Calculated properties

binary-encounter-Bethe (BEB) theory on Hartree-Fock orbitals with an ωB97M-V threshold predicts that gaseous ScH (name: scandium monohydride) (remark: not checked against measurements; its ionization threshold is unsure; a ground state's spin is unsure; spin-contaminated) has a total electron-impact ionization cross section at 8 eV of 0.869 Å² and a total electron-impact ionization cross section at 10 eV of 1.73 Å². binary-encounter-Bethe (BEB) theory on G0W0 levels//ωB97X-D3(BJ) gives gaseous RuCp(allyl) (name: (allyl)(cyclopentadienyl)ruthenium) (remark: not checked against measurements) a total electron-impact ionization cross section at 8 eV of 0.369 Å², a total electron-impact ionization cross section at 10 eV of 1.80 Å², a total electron-impact ionization cross section at 12 eV of 3.75 Å², a total electron-impact ionization cross section at 15 eV of 7.17 Å², a total electron-impact ionization cross section at 20 eV of 13.1 Å² and a total electron-impact ionization cross section at 30 eV of 21.4 Å². binary-encounter-Bethe (BEB) theory on G0W0 levels//ωB97X-D3(BJ) gives gaseous Ag(PH3) (name: (phosphine)silver) (remark: not checked against measurements) a total electron-impact ionization cross section at 8 eV of 0.997 Å², a total electron-impact ionization cross section at 10 eV of 1.68 Å², a total electron-impact ionization cross section at 12 eV of 2.42 Å², a total electron-impact ionization cross section at 15 eV of 3.89 Å², a total electron-impact ionization cross section at 20 eV of 6.39 Å² and a total electron-impact ionization cross section at 30 eV of 9.44 Å². binary-encounter-Bethe (BEB) theory on G0W0 levels//ωB97X-D3(BJ) predicts that gaseous Pd(allyl)2 (name: bis(allyl)palladium) (remark: not checked against measurements) has a total electron-impact ionization cross section at 8 eV of 0.0771 Å², a total electron-impact ionization cross section at 10 eV of 0.911 Å², a total electron-impact ionization cross section at 12 eV of 2.36 Å², a total electron-impact ionization cross section at 15 eV of 5.20 Å², a total electron-impact ionization cross section at 20 eV of 10.3 Å² and a total electron-impact ionization cross section at 30 eV of 17.4 Å². binary-encounter-Bethe (BEB) theory on G0W0 levels//ωB97X-D3(BJ) gives gaseous SnH2(vinyl) (name: dihydrido(vinyl)tin) (remark: not checked against measurements) a total electron-impact ionization cross section at 8 eV of 0.00586 Å², a total electron-impact ionization cross section at 10 eV of 0.370 Å², a total electron-impact ionization cross section at 12 eV of 1.07 Å², a total electron-impact ionization cross section at 15 eV of 2.66 Å², a total electron-impact ionization cross section at 20 eV of 5.23 Å² and a total electron-impact ionization cross section at 30 eV of 8.48 Å². binary-encounter-Bethe (BEB) theory on Hartree-Fock orbitals with an ωB97M-V threshold gives gaseous Rh(Me-amd)(cod) (name: (1,5-cyclooctadiene)(N,N'-dimethylacetamidinato)rhodium) (remark: not checked against measurements) a total electron-impact ionization cross section at 8 eV of 0.232 Å². binary-encounter-Bethe (BEB) theory on G0W0 levels//ωB97X-D3(BJ) predicts that gaseous ZnEt2(PMe3) (name: diethyl(trimethylphosphine)zinc) (remark: not checked against measurements) has a total electron-impact ionization cross section at 8 eV of 0.0214 Å², a total electron-impact ionization cross section at 10 eV of 0.746 Å², a total electron-impact ionization cross section at 12 eV of 1.71 Å², a total electron-impact ionization cross section at 15 eV of 4.76 Å², a total electron-impact ionization cross section at 20 eV of 11.0 Å² and a total electron-impact ionization cross section at 30 eV of 19.8 Å². binary-encounter-Bethe (BEB) theory on G0W0 levels//ωB97X-D3(BJ) predicts that gaseous Ir(dmae)2 (name: bis(2-dimethylaminoethoxo)iridium) (remark: not checked against measurements) has a total electron-impact ionization cross section at 8 eV of 1.09 Å², a total electron-impact ionization cross section at 10 eV of 2.91 Å², a total electron-impact ionization cross section at 12 eV of 5.23 Å², a total electron-impact ionization cross section at 15 eV of 9.62 Å², a total electron-impact ionization cross section at 20 eV of 18.4 Å² and a total electron-impact ionization cross section at 30 eV of 30.8 Å².